Calculated properties

vanadium disulfide (space group P63mc, no. 186)
functional: TM
density of states within about 0.2 eV of the Fermi level: 0.406 states/eV per atom
spin polarisation near the Fermi level: 5.92 %
largest spin moment on one atom: 0.859 μB

Ga4NP2Bi (space group Pmm2)
functional: HISS+SOC
density of states within about 0.2 eV of the Fermi level: 0.151 states/eV per atom

SrCu2P4 (space group I4/mmm)
functional: WC
density of states within about 0.2 eV of the Fermi level: 0.312 states/eV per atom

Sr2CuSi (space group Amm2, no. 38)
functional: HSE06
density of states within about 0.2 eV of the Fermi level: 0.485 states/eV per atom
mean Fermi velocity: 4.105 10⁵ m/s

NiAu3 (space group P4/mmm)
functional: HSEsol
density of states within about 0.2 eV of the Fermi level: 0.321 states/eV per atom

Cd5SSe2Te2 (space group I4mm, no. 107)
functional: LDA+SOC
density of states within about 0.2 eV of the Fermi level: 0.255 states/eV per atom

Pd2Ge (space group P4/nmm, no. 129)
functional: PBEsol
density of states within about 0.2 eV of the Fermi level: 0.179 states/eV per atom
Drude plasma energy (mean over directions): 3.174 eV
Drude plasma energy (in the basal plane): 3.396 eV
Drude plasma energy (along c): 2.675 eV
resistivity times mean free path, ρλ (mean over directions): 29.14 10⁻¹⁶ Ω m²
resistivity times mean free path, ρλ (in the basal plane): 23.94 10⁻¹⁶ Ω m²

NiCu8 (space group I4/mmm, no. 139)
functional: r2SCAN
density of states within about 0.2 eV of the Fermi level: 0.327 states/eV per atom

CaIrNiSi2 (space group I-4m2, no. 119)
functional: vdW-DF3-opt2
density of states within about 0.2 eV of the Fermi level: 0.559 states/eV per atom

MnNi3S4 (space group P-43m, no. 215), (110)-plane biaxial strain: -1.5%
functional: v2-sregTM
density of states within about 0.2 eV of the Fermi level: 0.553 states/eV per atom

Ni2Co3 (space group I4/mmm, no. 139)
functional: PBEsol
density of states within about 0.2 eV of the Fermi level: 1.251 states/eV per atom
spin polarisation near the Fermi level: -75.07 %
largest spin moment on one atom: 1.715 μB

Hf3Si2 (space group P4/mbm, no. 127), (110)-plane biaxial strain: -3%
functional: OFR2
density of states within about 0.2 eV of the Fermi level: 0.656 states/eV per atom
energy relative to the unstrained cell: 30.50 meV/atom
mean in-plane stress, positive in tension: -9.391 GPa

NiMgZn5 (space group P4/mmm, no. 123), lattice fixed to that of NiAgZn5
functional: mBEEF
density of states within about 0.2 eV of the Fermi level: 0.344 states/eV per atom

CaZnSn (space group P63/mmc, no. 194), lattice fixed to that of BaZnSn
functional: PBEsol
density of states within about 0.2 eV of the Fermi level: 0.363 states/eV per atom
Drude plasma energy (mean over directions): 2.164 eV
Drude plasma energy (in the basal plane): 2.394 eV
Drude plasma energy (along c): 1.607 eV
resistivity times mean free path, ρλ (mean over directions): 47.40 10⁻¹⁶ Ω m²
resistivity times mean free path, ρλ (in the basal plane): 43.09 10⁻¹⁶ Ω m²

CrCo2In (space group Fm-3m, no. 225)
functional: LDA
density of states within about 0.2 eV of the Fermi level: 1.269 states/eV per atom
mean Fermi velocity: 1.193 10⁵ m/s
spin polarisation near the Fermi level: 86.75 %
largest spin moment on one atom: 1.626 μB

WMo6 (space group R-3m)
functional: N12
density of states within about 0.2 eV of the Fermi level: 0.605 states/eV per atom

Mo2CuNi (space group Pmm2, no. 25)
functional: PBEsol
density of states within about 0.2 eV of the Fermi level: 0.821 states/eV per atom
mean Fermi velocity: 3.008 10⁵ m/s
Drude plasma energy (mean over directions): 4.790 eV
resistivity times mean free path, ρλ (mean over directions): 9.497 10⁻¹⁶ Ω m²

Ru2Al7 (space group P-31m, no. 162)
functional: PBEsol
remark: doubtful
density of states within about 0.2 eV of the Fermi level: 0.557 states/eV per atom

cobalt distannide (space group I4/mcm, no. 140), +2.4% strain applied along the [100] axis
functional: HSE06
density of states within about 0.2 eV of the Fermi level: 0.319 states/eV per atom
energy relative to the unstrained cell: 6.630 meV/atom
uniaxial stress, positive in tension: 4.796 GPa

PbCd4SeTe4 (space group I4/mmm, no. 139), lattice fixed to that of PbSn4SeTe4
functional: HLE17
density of states within about 0.2 eV of the Fermi level: 0.373 states/eV per atom

PbCdSnTe3 (space group Imm2, no. 44)
functional: MVS
density of states within about 0.2 eV of the Fermi level: 0.059 states/eV per atom

β-divanadium hydride (space group C2/m, no. 12)
functional: r2SCAN+SOC
density of states within about 0.2 eV of the Fermi level: 0.699 states/eV per atom
mean Fermi velocity: 3.558 10⁵ m/s

Rb2NaBaF6 (space group Fm-3m)
functional: mBEEF
remark: doubtful: the average over energy may be far from the value at the Fermi level itself, and can even change the other way
density of states within about 0.2 eV of the Fermi level: 1.375 states/eV per atom

YAgAl (space group P-62m, no. 189), lattice fixed to that of YCuAl
functional: rev-vdW-DF2
density of states within about 0.2 eV of the Fermi level: 0.455 states/eV per atom

In4BSb5 (space group Imm2, no. 44), (001)-plane biaxial strain: +1%
functional: HSE03
density of states within about 0.2 eV of the Fermi level: 0.016 states/eV per atom
energy relative to the unstrained cell: 1.439 meV/atom
mean in-plane stress, positive in tension: 0.733 GPa

Ti3Mo5 (space group P-4m2, no. 115)
functional: r2SCAN+SOC
density of states within about 0.2 eV of the Fermi level: 1.136 states/eV per atom

FeAu2Sb (space group I4/mmm, no. 139)
functional: TM
remark: not the ground state
density of states within about 0.2 eV of the Fermi level: 0.657 states/eV per atom
mean Fermi velocity: 4.899 10⁵ m/s
spin polarisation near the Fermi level: -39.23 %
largest spin moment on one atom: 2.746 μB

NiPt3Co4 (space group C222, no. 21)
functional: HSE06
remark: doubtful: the cell isn't fully relaxed
density of states within about 0.2 eV of the Fermi level: 0.350 states/eV per atom
spin polarisation near the Fermi level: -30.29 %
largest spin moment on one atom: 2.336 μB

FePt2Ni (space group P4/mmm, no. 123), -2.25% strain applied along the [001] axis
functional: LDA
density of states within about 0.2 eV of the Fermi level: 1.016 states/eV per atom
mean Fermi velocity: 2.898 10⁵ m/s
spin polarisation near the Fermi level: -54.59 %
largest spin moment on one atom: 3.057 μB

La2Pt2Hg (space group Immm, no. 71)
functional: PBEsol
density of states within about 0.2 eV of the Fermi level: 0.580 states/eV per atom
shear modulus (Hill average): 26.79 GPa
Young's modulus (Hill average): 73.56 GPa
Poisson's ratio (Hill average): 0.373
longitudinal speed of sound in a polycrystal: 3.260 km/s
transverse speed of sound in a polycrystal: 1.468 km/s

TiZn2Si (space group P4/mmm), +2% biaxial strain in the (001) plane
functional: PBEsol
density of states within about 0.2 eV of the Fermi level: 0.305 states/eV per atom
mean Fermi velocity: 6.232 10⁵ m/s
energy relative to the unstrained cell: 8.672 meV/atom
mean in-plane stress, positive in tension: 5.043 GPa

WNbC2 (space group Pmm2, no. 25), lattice fixed to that of WMoC2
functional: r2SCAN+SOC
density of states within about 0.2 eV of the Fermi level: 0.555 states/eV per atom
mean Fermi velocity: 3.963 10⁵ m/s